We ran ωB97M-V//ωB97X-D3(BJ) on the gas-phase dissociation AsH2(SiH3)⁺ → AsH(SiH3) + H⁺ (remark: not checked against measurements) and found that its dissociation energy at 0 K is 7.66 eV.
When Ta(NMe2)5 adsorbed on Mo(110), with half a layer of O in threefold hollows (2×1) (coverage 0.89 per nm², intact) is calculated with r2SCAN+rVV10 (remark: at best metastable, as a reacted form is lower in r2SCAN+rVV10), the shortest bond from adsorbate H to surface Mo is 2.33 Å, the largest change in Ta-N bond length on adsorption is 0.031 Å, the largest change in C-H bond length on adsorption is 0.029 Å and the largest change in C-N bond length on adsorption is -0.020 Å.
We ran rev-vdW-DF2 on Al(CH3)* on γ-TiAl(110) with Al termination (remark: this method missed its lab check) and found that its formation energy (against Al(s), CH4(g) and H2(g)) is -0.28 eV.
When tricarbonyl(trimethylenemethane)ruthenium adsorbed on a full inhibitor layer of trimethoxy(phenyl)silane (bound by SiPh(OMe)3 + H* → SiC8H11O2* + CH4O; 2.1 per nm²) on a-SiO2 (4.1 OH/nm²) (1.45 nm² cell) is calculated with transition-state theory on ωB97M-V//r2SCAN+rVV10 (remark: not checked against measurements; one patch of a glass that a learned potential made; the slab has a lower form; with estimated vibrations), the Arrhenius activation energy of molecular desorption (250 °C) is 0.62 eV, the log10 of the rate constant of molecular desorption in s⁻¹ (150 °C) is 10.2, the log10 of the rate constant of molecular desorption in s⁻¹ (250 °C) is 11.6 and the log10 of the rate constant of molecular desorption in s⁻¹ (350 °C) is 12.5.